Computed values

| Formula | Space group | System | Method | Remark | Theoretical band gap [eV] |
|---|---|---|---|---|---|
| CaVO₂ | C2/m, No. 12 | - | sX-LDA | - | 3.2 |
| Ca₃NiN₂O | P4/mmm, No. 123 | - | r2SCAN meta-GGA | not the ground state | 0.4 |
| CBr₄ | I-42m, No. 121 | - | DD-r2SCANH+SOC | - | 6.0 |
| C₆H₁₆O₁₄ | P-1, No. 2 | at 1 GPa | M06 | doubtful: the run may have ended in a false, metastable or unconverged electronic or spin state | 7.5 |
| Ru₃Ni | Pmm2, No. 25 | (001) plane strained biaxially by +1.5%, remaining dimensions unchanged | DFT (PBEsol) | - | 0.0 |
| LaSi₃ | Pm-3m, No. 221 | - | HSE06 hybrid DFT | - | 0.0 |
| alpha-Zn₂V₂O₇ | C2/c, No. 15 | fixed Ni₂V₂O₇ cell | HSE06 hybrid DFT | - | 4.0 |
| C₆H₂F₄O₂ | P2₁/c, No. 14 | at 2 GPa | DFT-LDA | - | 2.7 |
| BaSrLaNbO₆ | Cm, No. 8 | - | B1WC | - | 4.7 |
| C₁₄H₁₂N₂S₄ | P-1, No. 2 | at 8 GPa | DFT-LDA | - | 0.4 |
| Au₂SiSTe₂ | I4mm, No. 107 | - | DFT (PBEsol) | - | 0.0 |
| Ti₂In | Cmcm, No. 63 | - | HSE06 hybrid DFT | - | 0.0 |
| RuCo3Ge3Si | R3 | - | HSE06 hybrid DFT | - | 0.0 |
| PtHgF6 | R-3 | - | DFT (PBEsol) | - | 1.7 |
| Y₃Sc₂SiTe₅ | C2/m, No. 12 | -1.6% (010) biaxial strain | HSEsol+SOC | - | 0.0 |
| LiCo₂Si | Fm-3m, No. 225 | - | HSE06 hybrid DFT | - | 0.0 |